Simulation summary

Th2O3Te [P4/nmm] by r2SCAN+rVV10 -> crystal density 9.36 g cm⁻³, ΔE vs. competing phases 8 meV/atom, energy of cohesion 7.54 eV per atom
AlGa2Ta [I4/mmm], (112) surface plane by r2SCAN -> surface energy γ 1.43 J m-2
Ca7Mg2Sb2Te6 [P-3m1] by r2SCAN+rVV10 -> cell volume per atom 31.2 Å3/atom
Bi2Lu2Sr9Se9 [C2/m] by r2SCAN -> formation energy -2.05 eV per atom
Ru36LuLa11Si23C [Amm2] by r2SCAN -> crystal density 8.41 g cm⁻³, ΔE vs. competing phases 117 meV/atom, energy of cohesion 6.06 eV per atom, DOS at the Fermi level 0.35 per eV per atom
thoria [P63/mmc], (11-20) surface plane by r2SCAN+rVV10 (remark: perhaps lowered by a distortion) -> surface energy γ 1.42 J m-2
ZnBaAsF [P4/nmm] by the study of doping limits (r2SCAN, against HSE06's band edges) -> VBM-referenced Fermi energy at the hole-doping limit -0.61 eV, CBM energy minus n-type Fermi-level pinning energy -0.30 eV
K2Ba5Mg4Mn8As12 [I4/mmm] by r2SCAN+rVV10 -> highest magnetic moment on any atom 3.98 Bohr magnetons, net magnetization 0.00 T, min(E_non-FM) − E_FM -427 meV per magnetic atom
Ni6B5 [C2/c] by r2SCAN -> crystal density 7.54 g cm⁻³, ΔE vs. competing phases 8 meV/atom, energy of cohesion 5.61 eV per atom, DOS at the Fermi level 0.38 per eV per atom
MnN4 [I41/amd] by r2SCAN -> magnetic moment per atom 0.60 μB per atom
Ge2Ta4N3 [P-6m2] by r2SCAN -> modulus of rigidity (G) 113 GPa, E 291 GPa
RbF [P63/mmc] by a fit to the RPA's screening (on r2SCAN's bands) -> screening parameter μ 1.33 Å⁻¹